Calculated properties

Formula, Case, Functional, Remark, gas-phase mole fraction at the 1 Torr saturation temperature
gaseous Al2(C6H12NO)2(Me)4 in the saturated vapor over solid Al2(C6H12NO)2(Me)4 (C6H12NO has SMILES CC([O-])=NC(C)(C)C), "molecular crystal, space group C2", rev-vdW-DF2, "this method missed its lab check on differences between like compounds; melting and decomposition are ignored; this method overstates metal-organics' vapor pressures, on average over tenfold; this functional's sublimation energies depend on the pseudopotentials", 0.0037
gaseous WOCl4 in the saturated vapor over solid WOCl4, "chain structure, space group I4, 1 formula unit per primitive cell", rev-vdW-DF2, this method missed its lab check on differences between like compounds; melting and decomposition are ignored; this functional's sublimation energies depend on the pseudopotentials, 1
gaseous AlC4H12N in the saturated vapor over solid Al2(NEt2)2H4, "molecular crystal, space group P21/c, 2 formula units per primitive cell", rev-vdW-DF2, "this method missed its lab check on differences between like compounds; melting and decomposition are ignored; this method overstates metal-organics' vapor pressures, on average over tenfold; a very soft mode may overstate the entropy and pressure; this functional's sublimation energies depend on the pseudopotentials", 3.6e-09
gaseous Bi2I6 in the saturated vapor over solid BiI3, "layered structure, space group R-3, 2 formula units per primitive cell", PBE0-D4//rev-vdW-DF2, the same calculation in rev-vdW-DF2 missed its lab check on differences between like compounds; melting and decomposition are ignored, 1.2e-05
gaseous LaC12H42N3Si6 in the saturated vapor over solid La2(C4H14NSi2)6 (C4H14NSi2 has SMILES C[SiH](C)[N-][SiH](C)C), "molecular crystal, space group P-1, 2 formula units per primitive cell", PBE0-D4//rev-vdW-DF2, "the same calculation in rev-vdW-DF2 missed its lab check on differences between like compounds; melting and decomposition are ignored; this method overstates metal-organics' vapor pressures, on average over tenfold", 1
gaseous AlC9H19N2 in the saturated vapor over solid Al2(C7H13N2)2(Me)4 (C7H13N2 has SMILES CC(C)[N-]C1=NCCC1), "molecular crystal, space group P21/c, 2 formula units per primitive cell", r²SCAN-D4//rev-vdW-DF2, "the same calculation in rev-vdW-DF2 missed its lab check on differences between like compounds; melting and decomposition are ignored; this method overstates metal-organics' vapor pressures, on average over tenfold", 0.99
gaseous Al2Br6 in the saturated vapor over solid Al2Br6, "molecular crystal, space group P21/c, 2 formula units per primitive cell", PBE0-D4//rev-vdW-DF2, the same calculation in rev-vdW-DF2 missed its lab check on differences between like compounds; melting and decomposition are ignored; a very soft mode may overstate the entropy and pressure, 1
gaseous Zn2(C8H18NO)2(Et)2 in the saturated vapor over solid Zn2(C8H18NO)2(Et)2 (C8H18NO has SMILES CC(CN(C)C)C(C)(C)[O-]), "molecular crystal, space group P21/c, 2 formula units per primitive cell", r²SCAN-D4//rev-vdW-DF2, "the same calculation in rev-vdW-DF2 missed its lab check on differences between like compounds; melting and decomposition are ignored; this method overstates metal-organics' vapor pressures, on average over tenfold", 1